Computed values

| Compound | Symmetry | Case | Method | Remark | Result |
|---|---|---|---|---|---|
| Co2NiSi6 | I4/mmm | -1% uniaxial strain along [110] | GFN1-xTB (tight binding) | - | E_strained − E_unstrained 0.106 meV atom⁻¹; uniaxial stress (tension positive) -0.457 GPa |
| Ag₂AuCu₂In₇ | #3 | -2% biaxial strain parallel to (001) | r2SCAN meta-GGA | doubtful | E_strained − E_unstrained 3.419 meV atom⁻¹ |
| silica | #33 | [001] axis strained uniaxially by -0.75% | DFT (PBE) | - | E_strained − E_unstrained 0.213 meV atom⁻¹; uniaxial stress (tension positive) -0.526 GPa |
| Ge₃S₂Se₂Sn | #6 | under biaxial strain of +1.6% in the (001) plane, other dimensions fixed | rev-vdW-DF2 | - | E_strained − E_unstrained 3.138 meV atom⁻¹; average in-plane stress (tensile positive) 1.381 GPa |